Computed values

amorphous In-Zn oxide (In:Zn = 5:1), O atom (of a hydroxyl; neighbours In at 2.12 Å (which has 5 O), In at 2.21 Å (6 O); H at 0.993 Å; 0.99 Å from the defect) at interstitial H (charge +1; as a hydroxyl; nearest metals In at 2.6 Å, In at 2.7 Å, In at 2.8 Å, In at 2.9 Å and In at 3.1 Å), 1 eV broadening, energy scale calibrated to ZnO's measured peak by r²SCAN with a full core hole (remark: not checked against measurements; a learned potential made the glass) => X-ray absorption cross-section σ at O K-edge peak 1 of 2 0.69 Mb, O K-edge XAS peak cross-section (peak 2 of 2) 1.34 Mb